Simulation summary

[r2SCAN+rVV10] ClF3/MgO(100), clean surface, adsorbed as the whole molecule, 0.71 per square nanometre (remark: at best metastable, as a reacted form is lower in r2SCAN+rVV10): shortest bond length between an F atom of the adsorbate and an Mg atom of the surface = 2.05 Å, shortest bond length between an Cl atom of the adsorbate and an O atom of the surface = 1.94 Å, largest Cl-F bond length change, adsorbed minus free molecule = 0.147 Å